Calculations on an ordered monolayer of the carboxylic acid C13H26O2 (R-COOH → RCOO* + H*, R = dodecyl, H* on a surface anion) on bare tetragonal SrTiO3(001), SrO-ended (1-molecule cell, 3.3 molecules/nm²) with optB88-vdW on rev-vdW-DF2 geometries (remark: not checked against measurements) yield a reaction energy per molecule relative to the uncoated surface and gas-phase molecules (negative = favorable) of -3.73 eV. With rev-vdW-DF2, we obtain for an ordered monolayer of the aminosilane C22H49NSi (O-H* + R-SiMe2(NMe2) → O-SiMe2R* + HNMe2, R = octadecyl) on hydroxylated rutile SnO2(110), with 4.7 terminal OH and 4.7 bridging OH per nm² (1-molecule cell, 2.33 molecules/nm²) (remark: not checked against measurements; sensitive to the slab's thickness) a reaction energy per molecule relative to the uncoated surface and gas-phase molecules (negative = favorable) of -1.96 eV and a SAM formation energy per area vs the unfunctionalized surface and gas-phase precursor (favorable when negative) of -4.6 eV/nm². With BEEF-vdW on rev-vdW-DF2 geometries, we obtain for an ordered monolayer of the carboxylic acid C7H6O2 (R-COOH → RCOO* + ½ H2, R = phenyl) on bare Au(111) (4.58 molecules per nm², 2 per cell) (remark: not checked against measurements; without the herringbone reconstruction) a reaction energy per molecule relative to the uncoated surface and gas-phase molecules (negative = favorable) of 0.23 eV and a work function of the surface without the monolayer of 5.38 eV. With rev-vdW-DF2, we obtain for an ordered monolayer of the carboxylic acid C13H26O2 (R-COOH → RCOO* + ½ H2, R = dodecyl) on bare WC(0001), ending in W (4.55 molecules per nm², 1 per cell) (remark: not checked against measurements; a carboxylate has bent over, and binds through its carbon too) a reaction energy per molecule relative to the uncoated surface and gas-phase molecules (negative = favorable) of -2.98 eV and a SAM formation energy per area vs the unfunctionalized surface and gas-phase precursor (favorable when negative) of -13.6 eV/nm². With BEEF-vdW on rev-vdW-DF2 geometries, we obtain for an ordered monolayer of the phosphonic acid C6H6F9O3P (R-PO(OH)2 → RPO3H* + H*, R = 1H,1H,2H,2H-perfluorohexyl, H* on a surface anion) on unfunctionalized AlN(101̄0) (1-molecule cell, 3.24 molecules/nm²) (remark: not checked against measurements; protons moved, so the layer isn't quite the equation's product) a reaction energy per molecule relative to the uncoated surface and gas-phase molecules (negative = favorable) of -6.82 eV. Calculations on an ordered monolayer of the thiol C7H8S (R-SH → RS* + ½ H2, R = benzyl) on clean aluminum (111) surface (2-molecule cell, 4.15 molecules/nm²) with rev-vdW-DF2 (remark: not checked against measurements; a thicker slab binds a little more weakly) yield a reaction energy per molecule relative to the uncoated surface and gas-phase molecules (negative = favorable) of -1.56 eV and a SAM formation energy per area vs the unfunctionalized surface and gas-phase precursor (favorable when negative) of -6.5 eV/nm². With rev-vdW-DF2, we obtain for an ordered monolayer of the alcohol C8H18O (R-OH → RO* + ½ H2, R = octyl) on clean tantalum (110) surface (1-molecule cell, 4.35 molecules/nm²) (remark: not checked against measurements) a reaction energy per molecule relative to the uncoated surface and gas-phase molecules (negative = favorable) of -2.80 eV, a SAM formation energy per area vs the unfunctionalized surface and gas-phase precursor (favorable when negative) of -12.1 eV/nm² and a work function of the surface without the monolayer of 5.03 eV. With optB88-vdW on rev-vdW-DF2 geometries, we obtain for an ordered monolayer of the phosphonic acid C11H25O3P (R-PO(OH)2 → RPO3H* + ½ H2, R = undecyl) on clean nickel (111) surface (1-molecule cell, 3.21 molecules/nm²) (remark: not checked against measurements) a reaction energy per molecule relative to the uncoated surface and gas-phase molecules (negative = favorable) of -2.76 eV. With r2SCAN+rVV10 on rev-vdW-DF2 geometries, we obtain for an ordered monolayer of the amine C6H7N (R-NH2 → RNH2*, R = phenyl) on unfunctionalized NiAl(110) (2-molecule cell, 3.46 molecules/nm²) (remark: not checked against measurements) a reaction energy per molecule relative to the uncoated surface and gas-phase molecules (negative = favorable) of -1.04 eV and a work function of the surface without the monolayer of 4.88 eV. With r2SCAN+rVV10 on rev-vdW-DF2 geometries, we obtain for an ordered monolayer of the phosphonic acid C11H26NO3P (R-PO(OH)2 → RPO3H* + H*, R = 11-aminoundecyl, H* on a surface anion) on bare monoclinic HfO2(001) (3.79 molecules per nm², 1 per cell) (remark: not checked against measurements; the surface may rebuild to a lower form) a reaction energy per molecule relative to the uncoated surface and gas-phase molecules (negative = favorable) of -4.78 eV. With rev-vdW-DF2, we obtain for an ordered monolayer of the thiol C11H22S (R-SH → RS* + ½ H2, R = undec-10-enyl) on clean iridium (111) surface (1-molecule cell, 5.24 molecules/nm²) (remark: not checked against measurements; a thicker slab probably binds a little more strongly) a reaction energy per molecule relative to the uncoated surface and gas-phase molecules (negative = favorable) of -2.37 eV and a SAM formation energy per area vs the unfunctionalized surface and gas-phase precursor (favorable when negative) of -12.4 eV/nm². With rev-vdW-DF2, we obtain for an ordered monolayer of the carboxylic acid C9H18O2 (R-COOH → RCOO* + ½ H2, R = octyl) on unfunctionalized TiC(100) (1-molecule cell, 5.36 molecules/nm²) (remark: not checked against measurements) a reaction energy per molecule relative to the uncoated surface and gas-phase molecules (negative = favorable) of -1.54 eV, a SAM formation energy per area vs the unfunctionalized surface and gas-phase precursor (favorable when negative) of -8.3 eV/nm² and a work function of the surface without the monolayer of 4.69 eV. With r2SCAN+rVV10 on rev-vdW-DF2 geometries, we obtain for an ordered monolayer of the phosphonic acid C18H39O3P (R-PO(OH)2 → RPO3H* + ½ H2, R = octadecyl) on bare ZrN(100) (3.82 molecules per nm², 2 per cell) (remark: not checked against measurements) a reaction energy per molecule relative to the uncoated surface and gas-phase molecules (negative = favorable) of -5.69 eV and a work function of the surface without the monolayer of 2.28 eV. With r2SCAN+rVV10 on rev-vdW-DF2 geometries, we obtain for an ordered monolayer of C6H6O (R-OH → RO* + H*, R = phenyl, H* on a surface anion) on hexagonal La₂O₃, clean (0001) surface (2-molecule cell, 2.99 molecules/nm²) (remark: not checked against measurements; includes a rearrangement of the surface) a reaction energy per molecule relative to the uncoated surface and gas-phase molecules (negative = favorable) of -1.89 eV. With BEEF-vdW on rev-vdW-DF2 geometries, we obtain for an ordered monolayer of the phosphonic acid C18H39O3P (R-PO(OH)2 → RPO3H* + ½ H2, R = octadecyl) on clean copper (110) surface (2-molecule cell, 4.46 molecules/nm²) (remark: not checked against measurements; a thicker slab binds a little more weakly) a reaction energy per molecule relative to the uncoated surface and gas-phase molecules (negative = favorable) of -2.44 eV. Calculations on an ordered monolayer of the thiol C12H26S (R-SH → RS* + ½ H2, R = dodecyl) on clean niobium (110) surface (2-molecule cell, 5.21 molecules/nm²) with BEEF-vdW on rev-vdW-DF2 geometries (remark: not checked against measurements) yield a reaction energy per molecule relative to the uncoated surface and gas-phase molecules (negative = favorable) of -2.98 eV and a work function of the surface without the monolayer of 4.68 eV.